Computed values

| compound | space group | case | functional | remark | result |
|---|---|---|---|---|---|
| orthorhombic Au<sub>2</sub>Sr<sub>2</sub>Sb | Immm, no. 71 | - | HISS | - | compression modulus 50 GPa |
| Sc4SbTe3 | I4/mmm | (100) surface, 5.8 Å film | DFT-PBEsol | - | workfunction 3.79 eV |
| monoclinic RhIrTi | P2/c, no. 13 | - | HSEsol | - | electronic density of states near the Fermi level (within about 0.4 eV) 0.443 states/eV per atom |
| tetragonal In<sub>3</sub>PdZr<sub>12</sub> | P4/mmm, no. 123 | - | DFT-PBEsol | - | ΔH<sub>f</sub> -0.28 eV per atom |
| orthorhombic PtAgScO<sub>4</sub> | Imma, no. 74 | neutral silver vacancy, 28-atom cell, from the pure elements | AM05 | doubtful: it includes the strain energy of another functional's geometry | energy of formation 0.78 eV |
| Sr2CuFeO3S | P4/nmm | (100) surface, 7.7 Å film | DFT-r2SCAN | - | γ<sub>surf</sub> 0.88 J/m² |
| NbPtCu | P-6m2 | (11-20) surface, 10.8 Å film | DFT-PBEsol | - | electronic density of states near the Fermi level (within about 0.2 eV) 0.884 states/eV per atom |
| Re3 S4 Sn1 Te4 | R3m, #160 | As-for-S substitution (next to 3 Re), 1 in 16 | DFT-PBEsol | - | electronic density of states near the Fermi level (within about 0.4 eV) 0.415 states/eV per atom |
| monoclinic barium metatantalate | C2/m, no. 12 | - | DFT-HSE06 | - | minimum distance between any two atoms 1.814 angstrom |
| tetragonal VBa<sub>2</sub>S<sub>4</sub>(100) surface | I4/mmm, no. 139 | 11.5 Å film | DFT-PBEsol | - | workfunction 4.16 eV |
| half-Heusler RhScTe | - | platinum on the rhodium site, 1 in 8 | AM05 | - | ΔE<sub>sub</sub> 0.73 eV |
| h-Al<sub>2</sub>Ti | - | ruthenium on the aluminum site (site 1 of 3), 12.5% Ru | DFT-r2SCAN | - | cell parameter a 3.897 angstrom; unit-cell parameter b 11.87 angstrom; cell length c 4.000 angstrom; average distance from the dopant site to its 12 nearest neighbors 2.766 angstrom; relative change in volume per atom -1.866 % |
| monoclinic Sb<sub>2</sub>CrS<sub>6</sub> | C2/m, no. 12 | - | PET-OMat-S (machine-learned potential) | doubtful: it includes the strain energy of another functional's geometry | ΔH<sub>f</sub> -0.28 eV per atom |
| rhombohedral Ga<sub>4</sub>BAs<sub>3</sub>Sb<sub>2</sub> | R3m, no. 160 | neutral arsenic vacancy (site 1 of 3), 40-atom cell | DFT-r2SCAN | - | mean outward NN displacement Δr around the defect -0.618 angstrom; maximum host-atom displacement 2.514 angstrom |
| tetragonal diiron boride | I4/mcm, no. 140 | neutral boron-on-iron antisite, 24-atom cell | DFT-PBEsol | - | mean outward NN displacement Δr around the defect -0.022 angstrom; maximum host-atom displacement 0.163 angstrom |
| tetragonal AgPtRh | P4/nmm, no. 129 | nickel on the platinum site, 25% Ni | DFT-PBEsol | - | electronic density of states near the Fermi level (within about 0.4 eV) 1.011 states/eV per atom |
| monoclinic Sc<sub>3</sub>YCNS<sub>2</sub> | C2/m, no. 12 | - | DFT-HSE06 | - | ΔH<sub>f</sub> -1.76 eV per atom |
| BaTlO6I | P312 | N substituting for O, 1 in 18 | DFT-HSE06 | - | cell parameter a 5.559 angstrom; cell length c 5.639 angstrom; mean shortest interatomic distance from the doping site 2.016 angstrom; relative change in volume per atom 0.928 % |
| cubic W<sub>2</sub>TaTi | F-43m, no. 216 | neutral tungsten vacancy (next to 4 Ti and 4 W), 32-atom cell, from the pure elements | DFT-PBEsol | - | energy of formation 3.70 eV |
| monoclinic ZnTlCl<sub>3</sub> | C2/m, no. 12 | - | DFT-PBEsol | - | frequency of the lowest Γ-point optical mode (negative values denote imaginary frequencies) 28.00 1/cm |
| zirconium(IV) sulfide | - | phosphorus on the sulfur site in a sheet, 1 in 24 | DFT-r2SCAN | - | workfunction 6.70 eV |
| trigonal GaScMg | P31m, no. 157 | silicon on the gallium site (next to 6 Mg and 3 Sc), 1 in 9 | MS0 | - | electronic density of states near the Fermi level (within about 0.4 eV) 0.494 states/eV per atom |
| orthorhombic HgNO<sub>3</sub>I | Pnma, no. 62 | sheet, 1 layer | r²SCAN+D3(BJ) | - | cleavage energy E<sub>cl</sub> 0.19 J/m² |
| trigonal Ni<sub>2</sub>LaMgP<sub>2</sub>(11-20) surface | P-3m1, no. 164 | 5.9 Å film | DFT-HSE06 | - | workfunction 3.66 eV |
| cubic AuSrP(001) surface | P2<sub>1</sub>3, no. 198 | 6.5 Å film | DFT-HSE06 | - | CBM depth below vacuum 3.35 eV |
| orthorhombic FeRuLa<sub>2</sub>Si<sub>4</sub>(010) surface | Amm2, no. 38 | 8.4 Å film | DFT-r2SCAN | - | electronic density of states near the Fermi level (within about 0.2 eV) 0.461 states/eV per atom; spin polarisation of the electronic states near the Fermi level 1.50 %; largest local spin magnetic moment μ<sub>spin</sub> 2.478 μ_B |
| trigonal Cu<sub>2</sub>CaSrP<sub>2</sub>(11-20) surface | P-3m1, no. 164 | 6.0 Å film | DFT-r2SCAN | - | mean distance to the closest neighbouring atom 2.479 angstrom; vertical distance between the film's topmost and bottommost nuclei 4.270 angstrom; minimum distance between any two atoms 2.231 angstrom |
| hexagonal tungsten telluride | P-6m2, no. 187 | sheet, 2 layers | TASK | - | hole effective mass (harmonic mean over directions) 0.368 m_0 |
| tetragonal MoAl<sub>2</sub>O<sub>6</sub> | P4<sub>2</sub>/mnm, no. 136 | tantalum on the molybdenum site, 1 in 4 | DFT-HSE06 | - | computed max. energy gap near E<sub>F</sub> 2.218 eV; computed energy gap between occupied and unoccupied states 0.000 eV |
| Ba4RhO6 | I4/mmm | La substituting for Ba (6-fold site), 1 in 12 | DFT-r2SCAN | - | ΔE<sub>sub</sub> -2.62 eV |
| orthorhombic PtTe<sub>5</sub> | Cmmm, no. 65 | gold on the platinum site, 1 in 6 | DFT-r2SCAN | - | electronic density of states near the Fermi level (within about 0.4 eV) 0.293 states/eV per atom |
| monoclinic nickel metasilicate(001) surface | C2/c, no. 15 | 7.3 Å film | PBEsol+DMFT | - | largest long-lived d-shell local moment in the paramagnetic state 1.916 μ_B; maximum instantaneous local moment of a d shell 1.939 μ_B |